DFT results

When the vapor-phase exchange reaction [Sc(N(CH3)2)3] + BH3 → [ScH(N(CH3)2)2] + BH2N(CH3)2 is calculated with ωB97X-D3(BJ), the d(Sc–H) of the new bond in the first product is 1.87 angstrom, the Mayer bond order between the newly bonded Sc and H atoms in the first product is 0.95, the Hirshfeld atomic charge of scandium in product 1 is 0.64 e, the newly formed B–N bond distance in product 2 is 1.39 angstrom, the Mayer bond order between the newly bonded B and N atoms in the second product is 1.45 and the Hirshfeld charge on B in the second product is 0.10 e.